Q: What does DFT-PBEsol give for Y2Sc3N5 (C2/m, no. 12)?
A: The mean distance from Y to its 6 nearest neighbours is 2.364 Å.

Task: estimate the DFT-PBE result for YAl2Sc4N7 (C2/m, no. 12).
Answer: mean distance from Y to its 6 nearest neighbours 2.326 Å and mean distance from Al to its 6 nearest neighbours 2.182 Å

Task: estimate the DFT-PBE result for Y2ScAl3N6 (C2/m, no. 12).
Answer: mean distance from Y to its 6 nearest neighbours 2.342 Å

Task: estimate the DFT-PBEsol result for Y3ScIn2N6 (Pmmm, no. 47).
Answer: mean distance from Y to its 6 nearest neighbours 2.370 Å

Task: estimate the DFT-r2SCAN result for YAlSc4In2N8 (C2/m, no. 12).
Answer: mean distance from Y to its 6 nearest neighbours 2.330 Å and mean distance from Al to its 6 nearest neighbours 2.224 Å

Q: What does DFT-PBE give for La2YS3 (Immm, no. 71)?
A: The mean distance from Y to its 6 nearest neighbours is 2.821 Å.

Task: estimate the DFT-PBEsol result for M'-type yttrium tantalate.
Answer: mean distance from Y to its 6 nearest neighbours 2.307 Å

Q: What does DFT-PBEsol give for YSc2GaAlN5 (Cm, no. 8)?
A: The mean distance from Y to its 6 nearest neighbours is 2.322 Å and the mean distance from Sc to its 6 nearest neighbours is 2.242 Å.